DFT results

At the r2SCAN level, tetragonal Mg$_{2}$FeCo$_{5}$As$_{2}$ (P4/mbm, no. 127) shows a V/N of 13.3 Å³/atom. According to r2SCAN, against HSE06's band edges, a substitutional Sn impurity at the Sb site in tetragonal MgSb$_{2}$O$_{4}$ (P4$_{2}$/mbc, no. 135) has a defect acceptor level above the valence band edge of 1.58 eV, a depth of the deepest CTL from the closest band edge of 1.58 eV and a classical barrier for nonradiative carrier capture of 0.48 eV. At the r2SCAN+rVV10 level, tetragonal AuGaTe$_{2}$ (I$\bar{4}$2d, no. 122) shows a V/N of 29.7 Å³/atom. At the r2SCAN level, MgAl2SiC3 (Pbca) shows a calculated band gap of 2.44 eV. According to r2SCAN, trigonal Mg$_{7}$Cd$_{5}$O$_{12}$ (P$\bar{3}$m1, no. 164) has a modulus of elasticity in shear of 84 GPa and a Young's modulus (Y) of 213 GPa. According to r2SCAN+rVV10, trigonal ordered Ge$_{0.25}$Si$_{0.75}$C (P3m1, no. 156) has a V/N of 10.7 Å³/atom. At the r2SCAN+rVV10 level, In3GaGeTe4 (Pa-3) shows a compression modulus of 28 GPa. At the r2SCAN level, monoclinic Sr$_{5}$Cu$_{12}$SnSi$_{6}$Se$_{24}$(100) (C2, no. 5) shows a surface formation energy of 0.65 J m⁻². According to r2SCAN, orthorhombic ScW$_{2}$N$_{4}$ (Pnnm, no. 58) has an E$_{form}$ of -1.05 eV/atom. At the r2SCAN+U level, tetragonal Mg$_{30}$CdFeO$_{32}$ (P4/mmm, no. 123) shows a magnetic moment of 0.06 Bohr magnetons per atom. At the r2SCAN+rVV10 level, 1T-platinum ditelluride shows a compression modulus of 57 GPa. At the r2SCAN+U level, tetragonal Ba$_{2}$BiCoO$_{6}$ (I4/mmm, no. 139) shows an E$_{form}$ of -2.00 eV/atom. According to r2SCAN, orthorhombic NaPtRhO$_{4}$ (Pnma, no. 62) has a compression modulus of 165 GPa. According to r2SCAN, monoclinic AgAs$_{2}$O$_{6}$ (C2/m, no. 12) has a modulus of elasticity in shear of 56 GPa and a Young's modulus (Y) of 147 GPa. According to HSE06, orthorhombic BiAuO$_{3}$ (Pbcm, no. 57) has a magnetic moment of 0.00 Bohr magnetons per atom. At the r2SCANh level, KPb7Ti15TcO40 (Cm) shows a V/N of 13.8 Å³/atom. According to r2SCAN, NaLuW2O8 (I-4) has a V/N of 12.3 Å³/atom. According to r2SCAN+rVV10, hexagonal KZnHTe (P6$_{3}$mc, no. 186) has a magnetic moment of 0.00 Bohr magnetons per atom. According to HSE06, cubic HfRuTe (F$\bar{4}$3m, no. 216) has a calculated band gap of 0.75 eV. At the r2SCAN+rVV10 level, the (100) surface of AlTe (C2/m) shows a surface formation energy of 0.12 J m⁻². According to r2SCAN+rVV10 with independent particles and HSE06's gap, where absorption reaches 1 per μm, CaMgBiI (P-3m1) (gap: HSE06, wavelength: 589, thickness: 500) (remark: by direct transitions alone, 0.36 eV above the indirect gap) has a photon energy at which the absorption coefficient reaches 1 μm⁻¹ of 2.27 eV. At the r2SCAN+rVV10 level, monoclinic Cu$_{2}$ReBr$_{6}$ (P2$_{1}$/c, no. 14) shows a largest site-resolved magnetic moment of 1.79 μB, a net magnetization of 0.00 T and an energy of the lowest non-ferromagnetic order relative to the ferromagnetic state of -37 meV per magnetic atom. According to r2SCAN+U, monoclinic CrTa$_{16}$Mo$_{7}$O$_{48}$ (Cm, no. 8) has a V/N of 11.9 Å³/atom. At the HSE06 level, hexagonal ordered NaTa$_{0.5}$Nb$_{0.5}$Te$_{2}$ (P$\bar{6}$m2, no. 187) shows a calculated direct band gap of 1.00 eV and a bandgap calculated with spin–orbit coupling (SOC) of 0.49 eV. According to r2SCAN, tetragonal Zr$_{5}$In$_{4}$ (I4/mmm, no. 139) has a crystallographic density D$_{x}$ of 7.51 g/cm^3, a decomposition energy ΔE$_{d}$ (compound minus competing phases) of 81 meV atom⁻¹, an atomization energy per atom of 4.55 eV/atom and a DOS at E$_{F}$ of 0.55 per eV per atom. According to r2SCAN, cubic Ti$_{3}$VC$_{3}$N (Pm$\bar{3}$m, no. 221) has a V/N of 9.6 Å³/atom. According to r2SCAN, orthorhombic HfTaN$_{2}$ (Pbcm, no. 57) has a modulus of elasticity in shear of 185 GPa and a Young's modulus (Y) of 464 GPa. At the r2SCAN level, triclinic Na$_{2}$LiAl$_{13}$Te$_{20}$(1$\bar{1}$0) (P1, no. 1) (remark: may be polar) shows a surface formation energy of 0.22 J m⁻². At the r2SCAN+rVV10 level, the (100) surface plane of monoclinic antimony monoiodide (SbI) (C2/m, no. 12) shows an E$_{vac}$ − E$_{VBM}$ of 5.49 eV. At the G₀W₀@r2SCAN level, monoclinic ordered Ba$_{0.5}$Sr$_{0.5}$O$_{2}$ (C2/m, no. 12) shows a calculated E$_{g}$ (G0W0) of 5.20 eV. At the r2SCAN level, PtMoN2 (P-6m2) shows a V/N of 11.6 Å³/atom. According to HSE06, tetragonal ordered BeGe$_{0.5}$Si$_{0.5}$As$_{2}$ (I$\bar{4}$, no. 82) has a calculated direct band gap of 1.71 eV, a bandgap calculated with spin–orbit coupling (SOC) of 1.14 eV, a crystallographic density D$_{x}$ of 4.51 g/cm^3 and a decomposition energy ΔE$_{d}$ (compound minus competing phases) of 1 meV atom⁻¹.